Calculated properties

Q: What does PBE give for NdPt5 (P6/mmm) (+1% uniaxial strain along [0001])?
A: The average transverse strain is -0.293 %.

Q: What does PBEsol give for scandium aluminate (ScAlO3) (No. 161) (uniaxial strain ε = -3.6% along [0001])?
A: The average transverse strain is 0.657 %.

Task: estimate the PBE result for ordered Zr0.5Ti0.5N (No. 123) (uniaxial strain ε = -1.5% along [001]).
Answer: average transverse strain 0.289 %

Q: What does PBE give for ordered Cd0.2Zn0.8S0.2Se0.8 (No. 160) (uniaxial strain ε = +0.75% along [0001])?
A: The average transverse strain is -0.191 %.

Q: What does PBEsol give for ordered Sc0.6In0.2Ga0.2N (No. 107) (uniaxial strain ε = -0.5% along [001])?
A: The average transverse strain is 0.155 %.

Task: estimate the PBE result for AuCuSn2 (No. 164) (uniaxial strain ε = -1.5% along [1-100]).
Answer: average transverse strain 0.635 %

Task: estimate the PBE result for ordered Mg0.5Zn0.5O (No. 156) (uniaxial strain ε = -1% along [1-100]).
Answer: average transverse strain 0.350 %

Q: What does PBEsol give for HfZrCrN3 (No. 156) (uniaxial strain ε = -0.75% along [1-100])?
A: The average transverse strain is 0.212 %.

Task: estimate the PBEsol result for Zr2CN (No. 123) (uniaxial strain ε = -3% along [001]).
Answer: average transverse strain 0.546 %

Q: What does PBE give for delta-MoN (P63mc) (+1% uniaxial strain along [0001])?
A: The average transverse strain is -0.294 %.

Task: estimate the PBE result for Ga5AlAs6 (P3m1) (-1.6% uniaxial strain along [1-100]).
Answer: average transverse strain 0.380 %

Task: estimate the PBEsol result for MgAlCH (No. 123) (uniaxial strain ε = -0.75% along [110]).
Answer: average transverse strain 0.234 %

Q: What does r2SCAN give for LiAgCl2 (No. 166) (uniaxial strain ε = -2% along [0001])?
A: The average transverse strain is 0.830 %.

Q: What does PBEsol give for Al2B3N5 (No. 160) (uniaxial strain ε = +3% along [0001])?
A: The average transverse strain is -0.368 %.

Q: What does rev-vdW-DF2 give for h-boron nitride (No. 194) (uniaxial strain ε = -1% along [11-20])?
A: The average transverse strain is 0.084 %.

Q: What does PBE give for LaYAl2O6 (No. 155) (uniaxial strain ε = +0.5% along [0001])?
A: The average transverse strain is -0.088 %.

Task: estimate the r2SCAN result for LuAu3Al7 (No. 167) (uniaxial strain ε = -1% along [11-20]).
Answer: average transverse strain 0.276 %

Q: What does rev-vdW-DF2 give for WMo3Te8 (P-6m2) (+1% uniaxial strain along [0001])?
A: The average transverse strain is -0.067 %.

Task: estimate the PBE result for AuCuSn8 (No. 21) (uniaxial strain ε = +0.5% along [010]) (remark: doubtful: the k-mesh, or the interpolation on it, may be too coarse).
Answer: average transverse strain -0.189 %

Q: What does PBE give for CoCuAl2 (P4/mmm) (+3% uniaxial strain along [001])?
A: The average transverse strain is -1.113 %.

Q: What does PBE give for Co2AgPd (No. 187) (uniaxial strain ε = -0.8% along [1-100])?
A: The average transverse strain is 0.256 %.

Q: What does PBEsol give for ordered Sc0.5In0.5N (No. 166) (uniaxial strain ε = -0.75% along [0001])?
A: The average transverse strain is 0.156 %.

Task: estimate the PBEsol result for AgCuTa2O6 (R32) (+0.5% uniaxial strain along [0001]).
Answer: average transverse strain -0.169 %

Task: estimate the PBEsol result for Ti4MoN5 (No. 166) (uniaxial strain ε = -1.5% along [0001]).
Answer: average transverse strain 0.478 %